Computed values

A Zn atom (neighbours O at 1.93, 1.98 and 2.08 Å; H at 1.60 Å; nearest metal Ga at 2.94 Å; 1.6 Å from the defect) at interstitial H (charge -1; as H on metal; nearest metals Zn at 1.6 Å, Zn at 1.7 Å, Ga at 2.7 Å, Zn at 3.1 Å and In at 3.1 Å) in low-density amorphous structure of InGaZnO4 at 5.24 grams per cubic centimetre was studied in HSE06 ΔSCF on r2SCAN geometries (remark: not checked against measurements; a learned potential made the glass; usually not the lowest form at this charge; without the cell's charged background, about 0.2 eV higher per unit of positive charge), where its Zn 2p BE shift vs. mean Zn BE of the defect-free film equals -0.43 eV.